DFT results

AMSET without the carriers' screening of phonons (r2SCAN's bands fitted to HSE06's, with spin-orbit coupling) gives chalcopyrite LiInTe2 (I-42d) an AMSET carrier mobility at an n-type doping level of 10¹⁹ cm⁻³ and T = 600 K of 27 cm2/V·s. AMSET without the carriers' screening of phonons (r2SCAN's bands fitted to HSE06's, with spin-orbit coupling) predicts that monoclinic Ag<sub>2</sub>Ga<sub>2</sub>Se<sub>3</sub>S (C2, No. 5) has an AMSET carrier mobility at an n-type doping level of 10¹⁹ cm⁻³ and T = 600 K of 113 cm2/V·s. AMSET without the carriers' screening of phonons (r2SCAN's bands fitted to HSE06's, with spin-orbit coupling) predicts that InGeSe (R-3m) has an AMSET carrier mobility at an n-type doping level of 10¹⁹ cm⁻³ and T = 600 K of 410 cm2/V·s. AMSET without the carriers' screening of phonons (r2SCAN's bands fitted to HSE06's, with spin-orbit coupling) predicts that monoclinic zinc diarsenide has an AMSET carrier mobility at an n-type doping level of 10¹⁹ cm⁻³ and T = 600 K of 177 cm2/V·s. AMSET without the carriers' screening of phonons (r2SCAN's bands fitted to HSE06's, with spin-orbit coupling) predicts that Cu2MgSiTe4 (No. 121) has an AMSET carrier mobility at an n-type doping level of 10¹⁹ cm⁻³ and T = 600 K of 57 cm2/V·s. AMSET without the carriers' screening of phonons (r2SCAN's bands fitted to HSE06's, with spin-orbit coupling) predicts that CuAu-ordered In<sub>0.5</sub>Al<sub>0.5</sub>As has an AMSET carrier mobility at an n-type doping level of 10¹⁹ cm⁻³ and T = 600 K of 348 cm2/V·s.